DFT results

When the reaction [C4H9S]* + SiH3(NiPr2) → NiPr2* + [C4H9S]SiH3 (SiH3(NiPr2) = (diisopropylamino)silane) at a full inhibitor layer of butanethiol (bound by BuSH → C4H9S* + ½ H2; 5.7 per nm²), less one molecule per cell, on bare Ru(0001) surface (1.57 nm² cell, gas at 10 Pa) is calculated with transition-state theory on rev-vdW-DF2//r2SCAN+rVV10 (remark: not checked against measurements; from a constrained structure, not a true saddle; with estimated vibrations), the common logarithm of the forward reaction rate coefficient (per second, from the adsorbed state) at 250 °C is -23.5.
When AlH(CH3O) adsorbed on Al-terminated Al3Ta(110) is calculated with rev-vdW-DF2, the d_min(Al–Ta), adsorbate Al to surface Ta is 2.69 Å, the shortest Al_ads–Al_surf distance is 2.82 Å, the d_min(O–Al), adsorbate O to surface Al is 1.90 Å, the intra-adsorbate C–H bond length is 1.10 Å, the intra-adsorbate Al–O bond length is 1.86 Å and the intra-adsorbate C–O bond length is 1.44 Å.
When N_As in c-boron arsenide (charge -1, 1 unpaired electron, N relaxed off the site, no free-carrier scattering, 1e20 defects/cm³, 300 K, relaxation-time approximation) is calculated with r2SCAN + T-matrix and Boltzmann transport (remark: this method missed its lab check on dopants that give free carriers; leaves out scattering by the defect's spin or reorientation), the frequency up to which the spectral thermal conductivity integrates to 50% of κ_lat is 2.8 THz and the phonon mean free path ℓ at which the normalised accumulated κ is 50% is 310 nm.
We ran PBEsol on HSE06 geometries on Fe_Ga in monoclinic InGaZnO₄ (IGZO) [P2/m, no. 10] (Ga and Zn ordered in rows, charge +1, spin 2, about Cs symmetry, nucleus: Ga with 4 O at 1.87 to 1.91 Å, 3.1 Å from the atom with the most spin) (remark: the isotropic part lacks core polarization) and found that its Fermi contact term for ⁶⁹Ga is 9.06 MHz and its dipolar hyperfine coupling T(⁶⁹Ga) (A∥ = A_iso + 2T) is 1.02 MHz.
We ran ωB97X-D3(BJ) on the transition state of the gas-phase addition Nb((CH3)3CN)(N(CH3)2)3 + SiH4 → NbH(SiH3NC(CH3)3)(N(CH3)2)3 (singlet path) and found that its imaginary frequency ν‡ (absolute value) is 229 cm^-1, its bond length d_Nb–Si of the additional bond between the two reacting species is 2.88 Å, its MBO of the extra Nb–Si bond between the two reactants is 0.26 and its Σq_Hirshfeld (atoms of reactant 1) is 0.25 e.
We ran r2SCAN+rVV10 on the reaction O-H* + Hf(MeCp)2Me(OMe) → O-Hf(MeCp)2Me* + MeOH (first ligand exchange) on hydroxylated (-111) surface of monoclinic HfO₂, bearing 2.3 terminal and 2.3 bridging OH groups per square nanometre (1.31 nm² cell) (remark: not checked against measurements) and found that its ΔE_ads before reaction (negative if bound) is -1.59 eV, its ΔE_rxn from the separated reactants to the separated products is -1.01 eV, its product-complex energy relative to the separated reactants (products adsorbed, not yet desorbed) is -1.31 eV and its E_des (product) is 0.29 eV.
We ran PBE0-D3(BJ) on r2SCAN+rVV10 geometries on the reaction Si-CH3 + H2 → Si-H + CH4 of one molecule with one Si-CH3 bond in OSG (SiCOH) with one methyl group per Si atom (modeled as Si₂₂C₂₂O₃₃H₆₆) (at one 1.84 Å bond picked as typical, with the attacked Si bonded to 3 O and 1 C, and the leaving C to 3 H and 1 Si at angles of 111°, 111° and 111° to the bond) (remark: the glass is a bond-switching model) and found that its calculated Eg (Γ point, unreacted cell without the molecule) is 7.60 eV, its calculated supercell band gap at Γ with the unreacted molecule nearby is 7.66 eV, its calculated HOMO–LUMO gap of the transition-state cell at Γ is 6.38 eV and its calculated Γ-point band gap of the product supercell is 7.61 eV.
When Si-terminated hexagonal MoSi₂(10-11) with adsorbed SiHCl is calculated with RPBE//rev-vdW-DF2 (remark: the same calculation in rev-vdW-DF2 missed its lab check), the energy of formation from SiH₄(g), HCl(g) and H₂(g) is -1.06 eV.
When PO on Ru/Si-terminated RuSi(110) (CsCl prototype) is calculated with RPBE//rev-vdW-DF2 (remark: the same calculation in rev-vdW-DF2 missed its lab check), the energy of formation from H₂O(g), PH₃(g) and H₂(g) is -0.28 eV.
When the reaction MoF₂* + H* → MoF* + HF* on the Mo(111) surface is calculated with rev-vdW-DF2 (remark: this method puts whole depositions too far uphill), the surface reaction energy ΔE, each adsorbate in its own cell is 1.63 eV.
We ran B3LYP-D4/C-PCM on the cleavage of the V–O bond by HF in water for the VO(OH)₂-OVO(OH)₂ cluster model of V₂O₅ (3 further explicit waters, etchant at 1 mol/L, a path on which the metal first binds the new group) (remark: this method missed its lab check; the metal has fewer neighbors than in many solids, so may react far more easily than its film; the metal may hold too few waters; ωB97M-V's barriers on metals are below measured ones; forms with a further bridge, which can be much lower, were left out) and found that its Gibbs free energy rise ΔG (25 °C, between the two barrier-defining points of ωB97M-V) is 39.5 kJ/mol.
We ran r2SCAN+rVV10 on a free-standing (100) film of 4 cation layers cut from polar orthorhombic (Pca21) ZrO2 (polar axis c, in-plane lattice relaxed, with areas as cut, bare) (remark: not checked against measurements) and found that its lower principal in-plane strain from the bulk's lattice (positive if tensile) is -2.24 %, its higher principal in-plane strain from the bulk's lattice (positive if tensile) is 2.94 % and its energy gained by relaxing the in-plane lattice is 21.0 meV per cation.
We ran r2SCAN+rVV10 on MoO2Cl2 adsorbed on bare Rh(111) (coverage 1.01 per nm², intact) (remark: at best metastable, as a reacted form is lower in r2SCAN+rVV10) and found that its deformation energy of the substrate is 0.21 eV, its deformation energy of the adsorbate is 1.74 eV, its adsorbate-slab interaction energy, excluding deformation energies is -4.28 eV, its non-local dispersion part of the adsorption energy is -0.62 eV, its ZPE change on adsorption is 0.00 eV and its highest harmonic wavenumber of the adsorbate is 809 cm^-1.
When free-standing 1T-SnS₂ ML with CH in place of one S atom is calculated with HSE06 hybrid DFT (remark: one charge is never the lowest in HSE06 (negative U); such values missed their lab check), the (+1/0) thermodynamic transition level above the valence band edge is 1.49 eV, the (+1/0) thermodynamic transition level below the conduction band edge is 1.03 eV, the ε(+1/0) vs. vacuum is -5.95 eV, the (0/-1) thermodynamic transition level above the valence band edge is 0.97 eV, the (0/-1) thermodynamic transition level below the conduction band edge is 1.55 eV and the ε(0/-1) vs. vacuum is -6.47 eV.
We ran r2SCAN meta-GGA on a Ga atom (bonded to 4 O; 3.81 Å from the defect) at interstitial H (charge -1; as a hydroxyl; nearest metals Ga at 2.6 Å, Ga at 2.6 Å, In at 2.8 Å, Ga at 3.1 Å and Ga at 3.1 Å) in amorphous oxide of In and Ga in the atomic ratio 1:5 (remark: such values missed their lab check; a learned potential made the glass; metals trap two of the electrons, and in HSE06 such forms are almost never as stable as charge +1) and found that its ⁷¹Ga quadrupole coupling C_Q (eQV_zz/h) is -19.9 MHz and its asymmetry parameter η of the electric field gradient tensor is 0.53.
When W substituting for Cu at the Σ5 (310)[001] symmetric tilt grain boundary in θ-CuAl2 (substituting for Cu on the boundary plane, one solute atom per 0.91 nm²) is calculated with r2SCAN meta-GGA (remark: not checked against measurements), the energy change on moving the solute from a substitutional site in bulk CuAl₂ to the segregation site is -0.11 eV.
When the reaction [C4H11O3P]* + Ru(tmm)(CO)3 → [C4H11O3P]Ru(tmm)(CO)2* + CO (Ru(tmm)(CO)3 = tricarbonyl(trimethylenemethane)ruthenium) at a full inhibitor layer of butylphosphonic acid (bound by BuPO3H2 + OH* → PC4H10O3* + H2O; 3.4 per nm²) on a-TiO₂ (4.1 OH/nm²) (1.46 nm² cell) is calculated with ωB97M-V//r2SCAN+rVV10 (remark: not checked against measurements; one patch of a glass that a learned potential made), the reaction energy before product desorption, relative to the separated reactants is 0.37 eV.
When polar orthorhombic (Pca21) HfO2 with Si on 6.25% of the cation sites (stress-free, one quasi-random Hf30Si2O64 cell, single domain, axis 1 the long one and 3 along the polarization as counted from fluorite) is calculated with r2SCAN+rVV10 (remark: not checked against measurements), the elastic stiffness constant C11 is 306 GPa, the elastic stiffness constant C22 is 396 GPa, the elastic stiffness constant C33 is 390 GPa, the elastic stiffness constant C23 is 139 GPa, the elastic stiffness constant C13 is 86 GPa and the elastic stiffness constant C12 is 127 GPa.
When interstitial O near the interface of amorphous Al2O3 on amorphous InGaZnO4 (0.5 Å into the amorphous InGaZnO4 from interface 1, bonded to 1 O at charge +2, bonded to 2 Ga + 1 Zn at charge -2) is calculated with r2SCAN meta-GGA (remark: one site in one model; the glass itself may hold the carrier; the same calculation in HSE06 missed its lab check), the (+2/+1) charge transition level above the VBM of amorphous InGaZnO₄ is 0.30 eV and the (+1/0) charge transition level above the VBM of amorphous InGaZnO₄ is 0.54 eV.
We ran RPBE//rev-vdW-DF2 on CHCHCH adsorbed on the Al/Rh termination of RhAl(110) (remark: the same calculation in rev-vdW-DF2 missed its lab check) and found that its formation energy with CH₄(g) and H₂(g) as reference states is 4.81 eV.
We ran CCSD(T)//ωB97X-D3(BJ) on the gas-phase dissociative ionization e⁻ + AlMe2(PH3) → AlMe2⁺ + PH3 + 2 e⁻ (remark: not checked against measurements) and found that its thermochemical threshold at 0 K is 6.57 eV.
When Ni_2 cluster on the clean Ti-terminated TiN(111) surface (lowest form found, unreacted with the surface) is calculated with DFT (PBEsol) (remark: the same calculation in r2SCAN+rVV10 missed its lab check; the program warned about an electronic state; the slab's magnetism may be an artefact), the cluster binding energy per atom vs. separated adatoms on the surface (positive = bound) is 0.11 eV, the dissociation energy for loss of one atom as an isolated adatom is 0.22 eV, the formation energy per atom with respect to bulk metal is 0.15 eV and the energy released per atom on forming the adsorbed cluster from free gas-phase atoms (positive if exothermic) is 5.31 eV.
When the reaction N-H* + Ru(EtCp)2 → N-Ru(EtCp)* + EtCpH (Ru(EtCp)2 = bis(ethylcyclopentadienyl)ruthenium) at a full inhibitor layer of HCOOH (bound by HCOOH + NH2* → CHO2* + NH3; 4.3 per nm²), less one molecule per cell, on NH₂/NH-terminated amorphous Si₃N₄ (4.3 NH₂/nm², 4.3 NH/nm²) (1.16 nm² cell) is calculated with ωB97M-V//r2SCAN+rVV10 (remark: not checked against measurements; an unconfirmed saddle; crowded by its periodic images; its edge-sharing tetrahedra may be unusually reactive; one patch of a glass that a learned potential made; the slab has a lower form), the barrier height measured from the adsorbed state is 3.33 eV.
When vacancy-compensated Ca-doped wurtzite AlN (Ca on 18.8% of cation sites, vacancies on 6.25% of N sites) (stress-free, one quasi-random Al39Ca9N45 cell) is calculated with DFT (PBEsol), the ε11^S (static, ⊥ c) is 10.00 and the ε∥(0) for E ∥ c at fixed strain is 15.11.